Relaxed structures from a DFT study of a Ga vacancy near the interface of Si3N4 on the polar faces of Al0.25Ga0.75N

They can include metastable forms and reference structures, such as a clean host or a free molecule. Learned potentials proposed many of the starting structures, and made any amorphous part.

A periodic cell (Al40Ga109H42N292Si100, charge -2, net moment 1 μB), relaxed in HSE06:
583
Lattice="11.0371 11.4701 0 -11.9201 11.4701 0 -0.3003 -0.2072 23.7841" pbc="T T T"
H -4.189 10.323 0.022
H 7.301 10.321 0.019
N 0.037 6.639 0.513
N -1.721 12.674 0.474
N 9.758 12.672 0.465
N -0.401 18.104 0.533
N -2.307 4.411 0.669
N -2.747 15.883 0.676
N 0.752 3.526 0.823
N 2.126 8.911 0.833
N -0.915 9.686 0.829
N -7.172 11.079 0.768
N 4.307 11.078 0.771
N -4.927 13.451 0.793
N 6.554 13.452 0.798
N -8.088 14.19 0.824
N 3.392 14.186 0.833
N 0.311 14.996 0.837
N -5.825 16.498 0.751
N 5.65 16.499 0.765
N 1.684 20.372 0.849
N -1.356 21.155 0.829
N 3.103 5.814 0.902
N -3.172 7.375 0.918
N -6.234 8.045 0.918
N 5.246 8.05 0.9
N -10.28 11.884 0.922
N -3.614 18.847 0.919
N -4.008 10.424 1.009
N 7.474 10.424 1.006
N 1.196 11.89 0.953
N 2.66 17.279 0.959
Ga -1.333 7.859 1.34
Al -2.227 10.97 1.326
Al 9.254 10.975 1.329
Ga -3.181 13.973 1.252
Ga 8.306 13.974 1.256
Ga -1.781 19.334 1.341
Al 0.414 1.68 1.354
Ga -0.523 4.875 1.393
Ga -3.638 5.575 1.449
Al 4.758 6.274 1.44
Ga 1.792 7.053 1.361
Al 0.842 10.191 1.428
Ga 6.101 11.747 1.431
Ga -5.383 11.75 1.432
Ga -8.564 12.37 1.432
Ga 2.923 12.362 1.442
Al -0.034 13.15 1.361
Ga -6.233 14.666 1.395
Ga 5.252 14.661 1.405
Ga -0.969 16.345 1.397
Ga -4.09 17.049 1.445
Ga 1.348 18.524 1.38
Al 0.399 21.667 1.425
Ga 2.578 4.117 1.458
Ga -7.577 9.335 1.502
Ga 3.899 9.326 1.503
Ga 2.141 15.567 1.462
Al 4.323 17.741 1.459
Ga -4.487 8.632 1.551
Ga 6.983 8.633 1.551
N 0.364 1.746 3.247
N -2.254 10.944 3.239
N 9.228 10.94 3.238
N -2.681 2.521 3.255
N -0.52 4.861 3.285
N 4.845 6.332 3.335
N 1.718 7.123 3.324
N -1.381 7.85 3.293
N 0.862 10.081 3.33
N -0.083 13.23 3.273
N -3.13 13.991 3.255
N -6.257 14.798 3.345
N -0.954 16.32 3.308
N -1.816 19.314 3.296
N 0.422 21.549 3.329
N 2.572 4.075 3.387
N -3.654 5.552 3.367
N -6.654 6.333 3.376
N -7.582 9.327 3.424
N 3.897 9.32 3.423
N -5.397 11.683 3.377
N 6.087 11.678 3.374
N -8.432 12.432 3.371
N 3.054 12.426 3.385
N 5.222 14.794 3.359
N 2.135 15.527 3.406
N -4.089 17.02 3.365
N 1.292 18.585 3.373
N -4.532 8.619 3.455
N 6.948 8.617 3.452
Ga -0.929 9.647 3.937
Ga -10.238 11.93 3.927
Ga 1.246 11.915 3.924
Ga -1.823 12.716 3.945
Ga -4.932 13.495 3.938
Ga 6.567 13.486 3.937
Al 2.601 17.302 3.926
Ga -1.373 21.126 3.936
Ga -1.361 1.253 3.957
Ga 0.81 3.526 4.021
Ga -2.255 4.295 3.968
Al 3.042 5.853 3.966
Ga -0.024 6.604 3.991
Ga -3.144 7.343 3.984
Al -6.263 8.084 4.019
Al 5.209 8.065 4.031
Al 2.137 8.838 4.011
Ga -4.029 10.441 3.976
Ga 7.457 10.435 3.978
Ga 4.346 11.136 4.042
Ga -7.144 11.158 4.043
Ga 3.466 14.224 3.993
Ga -8.046 14.261 3.959
Ga 0.362 14.993 3.968
Ga -2.72 15.763 3.956
Al -5.84 16.535 3.971
Al 5.651 16.529 3.979
Ga -0.475 18.082 3.996
Ga -3.594 18.817 3.982
Al 1.696 20.33 4.002
N 3.059 6.062 5.758
N 0.593 3.484 5.855
N -2.264 4.324 5.91
N -0.036 6.569 5.934
N -3.149 7.37 5.918
N -6.287 8.127 5.897
N 5.228 8.158 5.901
N -9.315 8.849 5.904
N 2.144 8.895 5.906
N -0.95 9.66 5.885
N -4.06 10.462 5.926
N 7.424 10.456 5.926
N -10.232 11.919 5.895
N 1.25 11.948 5.894
N -1.819 12.701 5.896
N 9.636 12.666 5.898
N -4.916 13.432 5.908
N 6.547 13.431 5.905
N -7.828 14.029 5.854
N 3.454 14.223 5.933
N 0.334 15.02 5.922
N -2.663 15.775 5.905
N -5.801 16.521 5.856
N 5.653 16.518 5.862
N 2.554 17.314 5.851
N -0.47 18.028 5.945
N -3.576 18.833 5.917
N -1.384 21.114 5.886
N -7.109 11.116 5.992
N 4.369 11.135 5.99
Ga 0.392 1.783 6.547
Ga -2.696 2.507 6.503
Al -0.464 4.781 6.509
Ga -3.612 5.564 6.502
Ga -6.707 6.32 6.518
Ga 4.727 6.315 6.507
Al 1.75 7.071 6.477
Ga -1.354 7.866 6.529
Ga -4.501 8.648 6.507
Ga 6.978 8.65 6.51
Al -7.584 9.358 6.528
Al 3.893 9.352 6.516
Ga 0.83 10.154 6.549
Ga -2.268 10.918 6.544
Ga 9.208 10.916 6.547
Al -5.377 11.691 6.538
Al 6.11 11.684 6.531
Ga -3.149 13.973 6.517
Ga 5.233 14.729 6.533
Ga 2.13 15.522 6.523
Al -0.937 16.275 6.526
Ga -4.051 17.037 6.5
Al 1.28 18.565 6.494
Ga -1.807 19.344 6.537
Ga -10.654 10.15 6.554
Ga -8.5 12.399 6.604
Ga 3.014 12.432 6.563
Ga -0.054 13.213 6.559
Ga -6.215 14.767 6.569
N -0.492 4.793 8.42
N -3.657 5.557 8.441
N 1.726 7.099 8.38
N -7.554 9.322 8.42
N 3.925 9.33 8.414
N -5.38 11.685 8.444
N 6.097 11.686 8.439
N -0.925 16.261 8.424
N -4.087 17.023 8.439
N 1.286 18.564 8.386
N 0.416 1.685 8.533
N -2.72 2.502 8.453
N -6.654 6.314 8.479
N 4.84 6.318 8.477
N -1.373 7.912 8.476
N -4.533 8.627 8.453
N 6.953 8.628 8.458
N -10.629 10.188 8.531
N 0.845 10.197 8.526
N -2.266 10.916 8.498
N 9.211 10.91 8.502
N -8.491 12.454 8.548
N 2.983 12.472 8.528
N -0.021 13.174 8.531
N -3.154 13.971 8.461
N -6.27 14.752 8.51
N 5.191 14.754 8.493
N 2.172 15.478 8.485
N -1.811 19.379 8.48
N 2.64 3.978 8.652
Ga -2.266 4.312 9.018
Ga 3.015 5.759 9.035
Ga -0.025 6.591 9.012
Ga -3.158 7.358 9.013
Al -6.253 8.086 9.031
Al 5.222 8.079 9.019
Ga -2.722 15.782 9.031
Ga -0.479 18.074 9.028
Ga -3.607 18.83 9.018
Ga -1.378 1.241 9.099
Ga 0.895 3.521 9.072
Al -5.369 5.032 9.051
Ga 2.154 8.842 9.096
Ga -9.324 8.858 9.111
Ga -4.049 10.407 9.083
Ga 7.43 10.407 9.085
Ga -7.166 11.13 9.073
Ga 4.313 11.127 9.058
Ga -1.827 12.704 9.11
Ga -4.934 13.47 9.099
Ga 6.548 13.469 9.084
Al -8.034 14.241 9.119
Al 3.46 14.226 9.1
Ga 0.404 14.986 9.13
Al -5.821 16.51 9.055
Ga 2.581 17.285 9.091
Ga -0.915 9.687 9.184
Al -10.205 11.933 9.178
Al 1.279 11.922 9.167
Ga -1.36 21.166 9.189
N -5.352 4.999 10.947
N -0.018 6.641 10.948
N -3.136 7.38 10.926
N -6.265 8.079 10.921
N 5.218 8.088 10.916
N -3.573 18.85 10.93
N -2.287 4.312 10.951
N 2.97 5.861 11.043
N -4.042 10.405 11.049
N -7.204 11.034 11.016
N 4.268 11.047 11.004
N -7.981 14.201 11.043
N 3.462 14.235 11.003
N -2.72 15.781 10.958
N -5.785 16.469 10.952
N 2.524 17.31 11.041
N -0.457 18.111 10.954
N -1.412 1.292 11.051
N -9.299 8.803 11.083
N 2.177 8.812 11.076
N 7.433 10.41 11.053
N -10.22 11.922 11.115
N 1.25 11.926 11.094
N -1.843 12.763 11.056
N -4.865 13.442 11.072
N 6.597 13.448 11.062
N 0.381 14.968 11.13
N 0.806 3.485 11.152
N -0.92 9.752 11.211
N -1.359 21.223 11.214
Ga -0.5 4.855 11.509
Ga 4.772 6.27 11.546
Ga -0.95 16.335 11.525
Al -2.688 2.579 11.569
Ga -3.611 5.615 11.573
Ga -6.694 6.267 11.557
Ga -1.375 7.892 11.596
Ga -4.492 8.591 11.563
Ga 6.982 8.594 11.561
Al -7.549 9.258 11.602
Al 3.926 9.259 11.588
Ga -5.446 11.632 11.592
Ga 6.026 11.635 11.588
Al -0.082 13.179 11.646
Al -3.126 14.046 11.579
Ga -6.235 14.696 11.639
Ga 5.232 14.697 11.621
Ga -4.061 17.089 11.581
Ga -1.821 19.371 11.603
Al 0.351 1.716 11.652
Ga 2.606 4.058 11.725
Al 1.675 7.067 11.664
Ga -2.341 11.021 11.747
Ga 9.135 11.03 11.742
Ga -8.424 12.433 11.719
Ga 3.041 12.434 11.7
Al 1.228 18.541 11.677
Ga 2.164 15.526 11.779
Ga -10.534 10.121 11.864
Ga 0.945 10.114 11.854
H 0.206 1.471 13.23
H -0.197 12.989 13.227
H -8.119 12.583 13.325
H 3.29 12.6 13.288
N -2.54 2.944 13.381
N -0.688 5.203 13.449
N -5.823 11.47 13.424
N 5.653 11.491 13.424
N -2.971 14.415 13.387
N -3.406 5.765 13.495
N -6.474 6.099 13.459
N 5.017 6.099 13.453
N 1.382 7.161 13.547
N -1.496 7.814 13.494
N -4.506 8.272 13.454
N 6.977 8.276 13.454
N -1.122 16.668 13.456
N -3.839 17.238 13.498
N -1.931 19.282 13.499
N 2.95 4.274 13.644
N -7.425 8.681 13.558
N 4.053 8.683 13.553
N 0.948 18.622 13.552
N -6.344 14.608 13.741
N 5.127 14.608 13.734
N 2.504 15.745 13.661
N -9.906 9.828 13.821
N 1.574 9.837 13.816
N -2.903 11.476 13.812
N 8.574 11.476 13.811
H -0.018 4.538 13.859
Si -2.325 4.565 13.92
H -7.215 9.615 13.943
H 4.26 9.617 13.938
H 6.098 14.861 13.946
Si -2.766 16.035 13.929
H -0.457 16.004 13.877
Si -3.089 7.405 14.002
Si -5.994 7.609 14.042
Si 5.485 7.608 14.035
H -5.38 14.857 13.979
Si -3.529 18.879 14.005
Si -0.222 6.84 14.106
Si -0.66 18.309 14.114
Si -7.377 16.119 14.203
Si 4.106 16.117 14.215
H 0.446 2.647 14.292
Si 2.377 8.347 14.306
H 0.005 14.121 14.304
Si 1.938 19.815 14.315
H -2.163 10.983 14.36
H 9.314 10.984 14.357
Si -6.344 12.809 14.426
Si 5.162 12.821 14.446
Si -4.527 11.196 14.491
Si 6.953 11.196 14.488
Si -3.089 13.195 14.568
Si 8.397 13.196 14.563
N 0.555 3.383 15.001
N 0.111 14.857 15.013
Si 2.175 3.905 15.104
Si -10.582 10.601 15.113
Si 0.898 10.606 15.11
N -4.673 12.859 15.139
N 6.816 12.861 15.15
Si 1.729 15.375 15.125
N -10.395 12.272 15.381
N 1.083 12.278 15.383
N -0.805 10.654 15.533
N -1.248 22.121 15.534
N -2.275 4.315 15.59
N -2.717 15.789 15.597
N -3.022 7.854 15.713
N -8.556 14.211 15.704
N 2.923 14.215 15.711
N -3.46 19.326 15.715
N -1.382 1.838 15.766
N -5.796 7.654 15.755
N 5.684 7.657 15.751
N -4.894 10.181 15.791
N 6.584 10.183 15.789
N -7.268 11.935 15.77
N 4.215 11.946 15.771
N -1.826 13.308 15.77
N -0.393 6.79 15.863
N -7.226 16.307 15.941
N 4.253 16.307 15.949
N -0.832 18.26 15.868
Si -0.86 3.459 16.014
N -8.676 8.046 16.009
N 2.803 8.05 16.004
Si -1.307 14.928 16.025
Si -0.098 0.81 16.131
Si -0.542 12.281 16.135
Si -8.898 12.652 16.142
Si 2.581 12.653 16.145
H -2.432 5.108 16.195
N 1.939 5.252 16.245
H -2.876 16.582 16.202
Si -4.449 8.591 16.288
Si 7.028 8.592 16.286
N 1.498 16.723 16.255
Si -1.678 7.583 16.743
Si -7.111 7.932 16.747
Si 4.367 7.932 16.741
Si -2.119 19.055 16.748
N -10.199 10.022 16.753
N 1.281 10.027 16.751
Si -6.215 10.869 16.774
Si 5.265 10.87 16.774
Si -7.393 14.817 16.831
Si 4.086 14.817 16.842
H -5.522 13.519 16.91
H 5.963 13.526 16.921
Si 3.432 5.396 17.046
Si 0.486 5.752 16.997
Si 0.043 17.222 17.006
Si 2.992 16.867 17.056
Si -0.368 10.202 17.151
Si -0.811 21.673 17.152
Si -8.973 9.162 17.447
Si 2.506 9.162 17.442
N -7.24 9.577 17.38
N 4.239 9.579 17.376
N -0.416 4.216 17.459
N -0.857 15.686 17.467
N -6.239 13.83 17.571
N 5.242 13.833 17.579
H -4.671 6.055 17.693
H -5.111 17.526 17.693
N -1.185 8.918 17.785
N -9.334 12.829 17.786
N 2.147 12.831 17.791
N -1.624 20.387 17.79
N -0.149 0.318 17.859
N -2.081 6.434 17.94
N 4.046 6.705 17.945
N -0.59 11.787 17.861
N -2.52 17.905 17.943
N -4.403 8.773 18.005
N 7.077 8.773 18.003
N -5.083 11.595 18.031
N 6.398 11.596 18.032
N 3.606 18.175 17.952
N 3.492 4.01 18.054
N 3.049 15.479 18.062
H -9.898 12.097 18.188
H 1.587 12.095 18.192
N 0.599 6.749 18.432
N 0.159 18.218 18.44
H -3.18 13.617 18.532
H 8.306 13.614 18.506
Si -3.551 5.997 18.647
Si -3.992 17.468 18.648
Si -4.118 10.366 18.728
Si 7.363 10.365 18.729
Si -9.248 14.205 18.79
Si 2.229 14.204 18.799
Si -1.421 3.895 18.896
Si -1.861 15.365 18.904
N -1.832 2.213 18.973
Si -6.025 12.757 19.003
Si 5.459 12.756 19.008
N -2.271 13.683 18.98
N -3.129 4.433 19.194
Si -0.912 6.517 19.223
N -9.373 8.847 19.186
N 2.106 8.848 19.18
N -3.566 15.904 19.195
Si -1.354 17.988 19.228
Si -1.117 0.69 19.276
Si -1.558 12.158 19.278
N -2.508 10.677 19.351
N 8.973 10.677 19.351
Si -1.377 9.3 19.484
Si -1.816 20.772 19.488
Si -4.981 8.129 19.567
Si 6.497 8.129 19.566
Si 4.268 6.281 19.663
Si 3.828 17.753 19.672
N 1.3 3.034 19.818
Si 1.598 7.267 19.78
N -6.944 11.409 19.807
N 4.535 11.412 19.808
N 0.856 14.505 19.826
Si 1.157 18.738 19.788
N -0.55 4.981 19.922
N -0.991 16.452 19.931
N -8.102 13.766 19.969
N 3.369 13.769 19.983
N -6.498 16.38 20.018
N 4.976 16.38 20.025
N 2.559 5.864 20.118
N -3.986 6.864 20.096
N -6.588 7.93 20.119
N 4.891 7.929 20.114
N 2.118 17.334 20.127
N -4.424 18.336 20.098
N -1.588 7.778 20.164
N -4.843 9.758 20.168
N 6.636 9.757 20.168
N -5.524 13.959 20.216
N 5.952 13.96 20.221
N -2.026 19.248 20.169
Si -4.377 4.06 20.293
Si -4.817 15.528 20.29
N -0.03 9.894 20.43
Si -9.762 10.067 20.423
Si 1.716 10.065 20.419
N -9.784 11.793 20.356
N 1.694 11.793 20.359
N -0.47 21.364 20.438
Si 1.121 4.66 20.462
Si 0.68 16.132 20.47
Si 4.781 9.746 20.65
Si -7.027 14.842 20.605
Si 4.45 14.842 20.614
Si -6.698 9.748 20.651
Si -8.151 12.207 20.651
Si 3.327 12.205 20.656
Si 1.126 1.604 20.902
H -0.387 10.705 20.949
Si 0.684 13.073 20.908
N -0.491 0.938 20.994
N -0.933 12.407 21
H -0.827 22.179 20.95
Si -2.79 7.373 21.316
H 0.145 8.222 21.337
Si -3.231 18.846 21.319
H -0.294 19.694 21.35
N 0.69 7.362 21.385
N 0.251 18.834 21.399
N -8.34 9.893 21.517
N 3.139 9.895 21.513
Si -4.219 10.093 21.767
Si 7.259 10.095 21.767
N -4.136 4.326 22.029
N -3.547 11.746 22.023
N 7.93 11.748 22.016
N -4.572 15.794 22.026
N 0.765 4.83 22.17
N -1.94 6.027 22.199
N -3.284 8.742 22.168
N 8.196 8.745 22.169
N 5.528 10.152 22.249
N 0.328 16.3 22.182
N -2.377 17.501 22.21
N -5.95 10.153 22.25
N -7.853 12.415 22.326
N 3.624 12.412 22.332
N -7.412 15.116 22.258
N 4.065 15.114 22.268
Si -1.67 1.256 22.384
N 1.669 2.304 22.384
N -1.374 3.035 22.373
H -6.022 6.136 22.393
H 5.469 6.138 22.378
H -4.348 12.289 22.361
H 7.128 12.292 22.351
Si -2.11 12.725 22.386
N 1.225 13.771 22.394
N -1.812 14.505 22.382
Si -0.173 6.24 22.49
Si -0.612 17.711 22.498
Si -2.525 4.404 22.687
Si -2.965 15.876 22.69
Si -7.428 10.834 22.806
Si 4.051 10.83 22.809
Si -6.158 16.221 22.788
Si 5.32 16.219 22.798
Si 0.367 3.353 22.891
Si -8.5 13.888 22.893
Si 2.98 13.883 22.899
Si -0.075 14.821 22.899
H 1.9 8.702 23.598
H -1.26 9.461 23.591
H 1.453 20.155 23.613
H -1.703 20.933 23.591
H -3.525 7.329 23.694
H -6.504 7.89 23.684
H 4.975 7.907 23.666
H -3.969 18.803 23.695
